{"formula": "amorphous In-Ga-Zn-O (In:Ga:Zn = 3:1:2)", "case": "O atom (bonded to 1 In and 2 Zn; 3.05 Å from the defect) at an O vacancy holding two H (charge 0; as two H on metals; the missing O was bonded to 1 In, 1 Ga and 2 Zn; nearest metals Zn at 1.9 Å, Ga at 1.9 Å, Zn at 2.2 Å, In at 2.8 Å and Ga at 3.4 Å)", "xc": "HSE06 on r2SCAN geometries", "remark": "such values missed their lab check; a learned potential made the glass", "¹⁷O quadrupole coupling C_Q (eQV_zz/h) [MHz]": 4.47}
{"formula": "amorphous InGaZnO4 (cooled at 270 K/ps)", "case": "O atom (bonded to 1 In and 2 Ga at 1.86 to 2.22 Å), defect-free, quenched sample 7", "xc": "HSE06 on r2SCAN geometries", "remark": "such values missed their lab check; a learned potential made the glass", "¹⁷O quadrupole coupling C_Q (eQV_zz/h) [MHz]": 5.74}
{"formula": "amorphous In-Ga-O with In:Ga = 1:1", "case": "O atom (bonded to 3 Ga at 1.83 to 2.05 Å) (the higher in coupling of 2 such), quenched structure 3, no defects", "xc": "LAK on r2SCAN geometries", "remark": "such values missed their lab check; a learned potential made the glass", "¹⁷O quadrupole coupling C_Q (eQV_zz/h) [MHz]": 4.63}
{"formula": "amorphous In-Ga-Zn oxide (In:Ga:Zn = 10:1:1)", "case": "O atom (bonded to 3 In at 2.09 to 2.18 Å), defect-free, quenched sample 2", "xc": "LAK on r2SCAN geometries", "remark": "such values missed their lab check; a learned potential made the glass", "¹⁷O quadrupole coupling C_Q (eQV_zz/h) [MHz]": 4.80}
{"formula": "amorphous In-Ga-Zn-O (In:Ga:Zn = 2:1:1)", "case": "O atom (bonded to 1 In, 1 Ga and 1 Zn at 1.87 to 2.10 Å), quenched structure 4, no defects", "xc": "r²SCAN", "remark": "such values missed their lab check; a learned potential made the glass", "¹⁷O quadrupole coupling C_Q (eQV_zz/h) [MHz]": 3.64, "EFG asymmetry parameter η": 0.21}
{"formula": "amorphous In-Zn-O with In:Zn = 1:1", "case": "O atom (bonded to 1 In and 3 Zn; 3.05 Å from the defect) at an O vacancy holding one H (charge +1; as H on metal; the missing O was bonded to 3 In and 1 Zn; nearest metals Zn at 1.9 Å, In at 2.2 Å, In at 2.6 Å, In at 2.7 Å and Zn at 2.7 Å)", "xc": "LAK on r2SCAN geometries", "remark": "such values missed their lab check; a learned potential made the glass", "¹⁷O quadrupole coupling C_Q (eQV_zz/h) [MHz]": 4.01}
{"formula": "amorphous In-Ga-Zn-O (In:Ga:Zn = 5:1:3)", "case": "O atom (bonded to 1 In and 2 Ga; 2.40 Å from the defect) at interstitial H (charge -1; as a hydroxyl; nearest metals Zn at 2.3 Å, Zn at 2.6 Å, Zn at 2.6 Å, In at 2.7 Å and Ga at 3.0 Å)", "xc": "r²SCAN", "remark": "such values missed their lab check; a learned potential made the glass; it may ionize in a larger cell; metals trap two of the electrons, and in HSE06 such forms are almost never as stable as charge +1", "¹⁷O quadrupole coupling C_Q (eQV_zz/h) [MHz]": 5.20, "EFG asymmetry parameter η": 0.69}
{"formula": "amorphous In-Zn oxide (In:Zn = 1:3)", "case": "O atom (bonded to 4 Zn; 2.62 Å from the defect) at interstitial H (charge -1; as H on metal; nearest metals Zn at 1.7 Å, Zn at 1.7 Å, In at 2.6 Å, Zn at 2.8 Å and Zn at 3.0 Å)", "xc": "HSE06 on r2SCAN geometries", "remark": "such values missed their lab check; a learned potential made the glass; usually not the lowest form at this charge; includes a lasting rearrangement of the glass", "¹⁷O quadrupole coupling C_Q (eQV_zz/h) [MHz]": 3.14}
{"formula": "amorphous In-Ga-Zn-O (In:Ga:Zn = 1:1:4)", "case": "O atom (bonded to 1 In, 1 Ga and 2 Zn; 3.47 Å from the defect) at an O vacancy holding one H (charge -1; as H on metal; the missing O was bonded to 4 Zn; nearest metals Zn at 1.5 Å, Zn at 1.7 Å, In at 2.1 Å, Zn at 2.7 Å and Zn at 3.3 Å)", "xc": "HSE06 on r2SCAN geometries", "remark": "such values missed their lab check; a learned potential made the glass; it may ionize in a larger cell; metals trap two of the electrons, and in HSE06 such forms are almost never as stable as charge +1", "¹⁷O quadrupole coupling C_Q (eQV_zz/h) [MHz]": 2.56}
{"formula": "amorphous In-Ga-Zn oxide (In:Ga:Zn = 2:2:1)", "case": "O atom (bonded to 3 In and 1 Zn at 1.98 to 2.31 Å), defect-free, quenched sample 4", "xc": "r²SCAN", "remark": "such values missed their lab check; a learned potential made the glass", "¹⁷O quadrupole coupling C_Q (eQV_zz/h) [MHz]": 1.80, "EFG asymmetry parameter η": 0.31}
{"formula": "amorphous Ga-Zn oxide (Ga:Zn = 1:2)", "case": "O atom (bonded to 2 Ga and 1 Zn; 2.66 Å from the defect) at interstitial H (charge +1; as a hydroxyl; nearest metals Ga at 2.4 Å, Zn at 2.4 Å, Zn at 2.4 Å, Zn at 2.7 Å and Zn at 2.9 Å)", "xc": "r²SCAN", "remark": "such values missed their lab check; a learned potential made the glass; includes a lasting rearrangement of the glass", "¹⁷O quadrupole coupling C_Q (eQV_zz/h) [MHz]": 5.88, "EFG asymmetry parameter η": 0.74}
{"formula": "amorphous In-Ga-Zn-O (In:Ga:Zn = 4:2:3)", "case": "O atom (bonded to 1 In, 2 Ga and 1 Zn at 1.90 to 2.28 Å), quenched structure 1, no defects", "xc": "r²SCAN", "remark": "such values missed their lab check; a learned potential made the glass", "¹⁷O quadrupole coupling C_Q (eQV_zz/h) [MHz]": 1.92, "EFG asymmetry parameter η": 0.84}
{"formula": "amorphous In-Ga-Zn-O (In:Ga:Zn = 1:3:2)", "case": "O atom (bonded to 2 Ga and 1 Zn; 3.10 Å from the defect) at an O vacancy holding one H (charge +1; as H on metal; the missing O was bonded to 3 Ga; nearest metals Ga at 1.7 Å, Ga at 2.0 Å, Ga at 2.2 Å, Ga at 3.5 Å and Ga at 3.5 Å)", "xc": "HSE06 on r2SCAN geometries", "remark": "such values missed their lab check; a learned potential made the glass", "¹⁷O quadrupole coupling C_Q (eQV_zz/h) [MHz]": 6.06}
{"formula": "amorphous In-Ga-Zn-O (In:Ga:Zn = 1:4:1)", "case": "O atom (bonded to 3 Ga and 1 Zn at 1.88 to 2.11 Å), quenched structure 1, no defects", "xc": "LAK on r2SCAN geometries", "remark": "such values missed their lab check; a learned potential made the glass", "¹⁷O quadrupole coupling C_Q (eQV_zz/h) [MHz]": -1.81}
{"formula": "amorphous In-Ga-Zn-O (In:Ga:Zn = 5:1:6)", "case": "O atom (bonded to 2 In and 2 Zn; to 1 In and 2 Zn without the defect; 2.97 Å from the defect) at an O vacancy holding two H (charge +2; as one H on metal and a hydroxyl; the missing O was bonded to 2 In and 1 Ga; nearest metals Ga at 1.7 Å, In at 2.1 Å, Zn at 3.2 Å, In at 3.3 Å and Zn at 3.4 Å)", "xc": "HSE06 on r2SCAN geometries", "remark": "such values missed their lab check; a learned potential made the glass", "¹⁷O quadrupole coupling C_Q (eQV_zz/h) [MHz]": -3.96}
{"formula": "In2O3 in the amorphous state", "case": "O atom (bonded to 4 In at 2.10 to 2.21 Å) (the higher in coupling of 2 such), quenched structure 4, no defects", "xc": "LAK on r2SCAN geometries", "remark": "such values missed their lab check; a learned potential made the glass", "¹⁷O quadrupole coupling C_Q (eQV_zz/h) [MHz]": -1.05}